We ran r²SCAN-L on nickel monoaluminide (space group #59) (remark: doubtful: it includes the strain energy of another functional's geometry) and found that its total energy with respect to the CsCl structure type is 60.51 meV/atom.